Computed values

- N on O's site with added H near the interface of amorphous SiO2 on amorphous InGaZnO4, 1.3 Å into the amorphous SiO2 from interface 1: r2SCAN meta-GGA (remark: one site in one model; one charge is only metastable; the passivant doesn't stay bonded at the defect; the same calculation in HSE06 missed its lab check) E$_{t}$ − E$_{v}$ (+1/0), a-InGaZnO$_{4}$ -0.30 eV
- Si–N bond scission by N(CH$_{3}$)$_{4}$⁺/OH⁻ in water for the Si(NHSiH$_{3}$)(NH$_{2}$)$_{2}$-NH$_{2}$ cluster model of silicon nitride, explicit solvation by 3 extra waters, 1 molar etchant in preassociated form, associative channel: ωB97M-V/SMD//B3LYP-D4 (remark: this method missed its lab check; ωB97M-V's Si-N barriers are far below those from measured etch rates) gas-phase electronic energy term in the Gibbs free energy barrier ΔG‡ at 25 °C -15.4 kJ mol⁻¹, solvation part of ΔG$_{act}$ (continuum model, T = 25 °C) 15.0 kJ mol⁻¹, ZPE contribution to ΔG‡ at 25 °C 11.1 kJ mol⁻¹, ΔH$_{therm}$ contribution to ΔG‡(25 °C) -2.2 kJ mol⁻¹, entropic contribution (−TΔS‡) to the Gibbs free energy of activation at 25 °C 59.2 kJ mol⁻¹
- W diffusion along the Σ7 (0001) twist grain boundary in hcp Ru: DFT (PBEsol) (remark: the same calculation in r2SCAN missed its lab check) migration barrier of the W_Ru–V_Ru complex in the [3$\bar{1}$$\bar{2}$0] direction 1.78 eV, migration barrier of the W_Ru–V_Ru complex in the [$\bar{1}$5$\bar{4}$0] direction 1.78 eV
- (La, W):Hf$_{0.5}$Zr$_{0.5}$O$_{2}$, antipolar orthorhombic Pbca, La/(all cations) = 6.25%, W/(all cations) = 3.12%, fully relaxed, single Zr$_{15}$Hf$_{14}$La$_{2}$WO$_{64}$ SQS: DFT-LDA (remark: not checked against measurements) shortest lattice parameter of the pseudocubic cell 5.008 Å, intermediate axis length of the pseudocubic unit cell 5.053 Å, largest of the three pseudocubic cell lengths 5.214 Å
- the reaction Ni(EtCp)* → Ni(cyclo[C(CHCH3)CHCHCHCH])* + H* on Ni(111): harmonic transition-state theory on optB88-vdW//rev-vdW-DF2 (remark: the same calculation in rev-vdW-DF2 missed its lab check on barriers; an adsorbate's ring lies on the surface, and has nearly left its metal) log10 k$_{b}$ (s⁻¹ per site, unit coverages) at 300 °C 6.4
- monoclinic HfO$_{2}$(001) film on an amorphous SiO$_{2}$ substrate, O atom (bonded to 1 Si at 1.62 Å and 2 Hf at 2.08 to 2.52 Å; 2.8 Å from the defect's centre; 0.2 Å into the monoclinic HfO2 from the interface) at an O vacancy (charge -1; spin moment 1 μB; 0.6 Å into the amorphous SiO2 from the interface) in a stack: PBEsol ΔSCF on HSE06 geometries (remark: atoms' shifts narrowly missed their lab check; one small model of the interface; the mean of any spin-split line) O 1s core-level shift (CLS) referenced to the mean binding energy within the m-HfO$_{2}$ in the absence of the defect 0.00 eV
- Sb interstitial in a-La$_{2}$O$_{3}$, defect charge +3, ensemble average over cells: HSE06 on r²SCAN geometries (remark: not checked against measurements; a learned potential made the glass; a saddle is unconfirmed; a lower path may be missing; the glass settles at the lowest site, which raises the barrier) activation barrier for moving 10 Å from the ground-state site 7.17 eV
- amorphous La2Si2O7, one He atom, at one cell's lowest site, centred 2.96 Å from the nearest atom of the undisturbed glass, closest contact He to La 2.96 Å: PBE0-D3(BJ) on r²SCAN+rVV10 geometries (remark: not checked against measurements; a learned potential made the glass) gas insertion energy E$_{ins}$ (w.r.t. the free gas, negative for binding) -0.05 eV
- vanadium-doped SnO$_{2}$ (space group P42/mnm) with 4.17% of the tin substituted (1.1×10²¹ dopant atoms/cm³), periodically repeated neutral dopants, lattice constants fixed at the undoped r2SCAN values, no SOC: LAK on r²SCAN geometries (remark: not checked against measurements; one dopant per cell can't show mixed charge states) number of free carriers per dopant atom in the host bands 0.00
- AlN, pair made of the nitrogen self-interstitial and silicon incorporated on the aluminum sublattice, charge +1, Cs symmetry, local vibrational mode: the highest of 2, mainly a stretch of N-N: r2SCAN meta-GGA KE(defect N)/KE(mode) 0.60, fractional contribution to the kinetic energy of the mode from one nitrogen atom located 1.36 Å from the defect nitrogen 0.36, KE(defect Si)/KE(mode) 0.02, vibration angle of the defect's N atom with respect to the c-axis 55 °
- (111) surface of copper, initially bare, with 4.6 iodine atoms added per square nanometer, recoil ejection of CuI from the surface, collective kick of the CuI unit (shared ligands in) along the surface normal, outward, 9 Cu–Cu and 2 I–Cu bonds to the surface, Cu at −2.22 Å relative to the highest atom, 0.66 nm² cell, 0 K, one 6.109 eV trajectory: r²SCAN molecular dynamics magnetisation integrated within the CuI group's atomic spheres at t = 22.85 fs 0.00 μB, magnetisation integrated within the CuI group's atomic spheres at t = 46 fs 0.00 μB, magnetisation integrated within the CuI group's atomic spheres at t = 65.97 fs 0.00 μB, magnetisation integrated within the CuI group's atomic spheres at t = 91.13 fs 0.00 μB, magnetisation integrated within the CuI group's atomic spheres at t = 124.14 fs 0.00 μB, magnetisation integrated within the CuI group's atomic spheres at t = 150.96 fs 0.00 μB
- gaseous Mo(CO)4(PF3), name: tetracarbonyl(trifluorophosphine)molybdenum: binary-encounter-Bethe (BEB) theory on G0W0 levels//ωB97X-D3(BJ) (remark: not checked against measurements) total ionisation cross section σ$_{ion}$ for 70 eV electrons 23.2 Å², total ionisation cross section σ$_{ion}$ for 100 eV electrons 23.7 Å², total ionisation cross section σ$_{ion}$ for 200 eV electrons 20.2 Å², total ionisation cross section σ$_{ion}$ for 500 eV electrons 12.7 Å², total ionisation cross section σ$_{ion}$ for 1000 eV electrons 7.88 Å²
- BHOC(CF$_{3}$)(CHC(CF$_{3}$)(O)) adsorbed on the Rh (100) facet: r²SCAN+rVV10//rev-vdW-DF2 (remark: the same calculation in rev-vdW-DF2 missed its lab check; some starts fell apart, so it may be short-lived) formation energy with respect to gaseous BH$_{3}$, H$_{2}$O, CH$_{4}$, HF and H$_{2}$ 5.71 eV
- an O vacancy near the interface of SiO2 on Si0.75Ge0.25(110) strained to Si, 2.6 Å into the amorphous SiO2 from interface 2, at a site bonded to 2 Si: HSE06 hybrid DFT (remark: one site in one model; a metastable level; the carrier is trapped on other atoms nearby; its rebonding leaves an atom further out short of a bond; this method missed its lab check) vertical transition level relative to the valence band maximum of Si$_{0.75}$Ge$_{0.25}$, q = +1 → +2 -0.16 eV, energy gained by relaxing the defect in charge state +2 from the geometry of charge state +1 0.16 eV, configuration coordinate displacement ΔQ for the +2/+1 transition 2.4 amu^½ Å
- amorphous 2:1:2 indium-gallium-zinc oxide, O atom (bonded to 2 Ga and 1 Zn; 2.79 Å from the defect) at an O vacancy with one H 3.2 Å away (charge -1; as H on metal; the missing O was bonded to 1 In, 1 Ga and 2 Zn; the metals nearest to the vacant site are Ga at 1.5 Å, In at 1.9 Å, Zn at 2.2 Å, In at 3.0 Å and In at 3.6 Å): LAK on r²SCAN geometries (remark: such values missed their lab check; a learned potential made the glass; metals trap two of the electrons, and in HSE06 such forms are almost never as stable as charge +1) ¹⁷O quadrupole coupling C_Q (eQV_zz/h) 4.66 MHz
- Si,C-codoped wurtzite Al$_{0.67}$Sc$_{0.33}$N with 2.08% of the cation sites occupied by Si and 2.08% of the anion sites by C, fully relaxed, single Al$_{31}$Sc$_{16}$SiCN$_{47}$ SQS: r²SCAN+rVV10 mean wurtzite internal parameter u 0.3961